DFT results

According to r2SCAN+rVV10, the band of the Hf-Cl stretch of Cl bonded to Hf (mixed with the motion of the slab's own bonds; the lower in wavenumber of 2 such; 2 modes per cell) at the reacting site after the step HfCl4 → HfCl3* + Cl* on p(2×2) buckled-dimer reconstruction of clean Si(100) (lateral cell size 1.2 nm²) (remark: the product may have lower forms; less sure, as it couples to atoms that were held) has an assigned motion's contribution to the vibrational band of 55 %.

According to PBEsol ΔSCF on r2SCAN geometries, F on O's site next to Li on Ga's site in β-Ga2O3 (space group C2/m) (charge -1, on the O site with 3 Ga at 1.84 to 1.94 Å and the Ga site with 4 O at 1.84 to 1.87 Å, atom: F with 1 Li at 1.98 Å, 2 Ga at 2.01 Å and 1 O at 2.56 Å, part of the defect) (remark: such values missed their lab check, which had only other elements) has a F 1s core-level shift with respect to F_O in the +1 charge state of -1.31 eV.

According to r2SCAN+rVV10//rev-vdW-DF2, SiH₂I₂ adsorbate on the Si-terminated (011) surface of PtSi (axis setting b < a < c) precovered with 10.1 F atoms per nm² (simulation cell of 1.58 nm² in the surface plane) (remark: the same calculation in rev-vdW-DF2 missed its lab check on clean surfaces; the surface itself rearranges; the layer rearranges into a lower form than its reference; an adsorbed state may be short-lived; it may split as it lands; the layer has a lower arrangement that the search missed; may include a further rebuilding of the surface) has a surface binding energy of the adsorbate, Eb (negative if bound) of -0.47 eV.

According to rev-vdW-DF2, an ordered monolayer of the alcohol C12H26O (R-OH → RO* + ½ H2, R = dodecyl) on clean Ta(110) (coverage 5.21 molecules nm⁻², 2 per surface cell) (remark: this kind of calculation missed its lab check) has a molecular layer thickness, taken as the vertical distance from the uncoated surface's top atom to the layer's top atom, H not counted of 15.5 Å.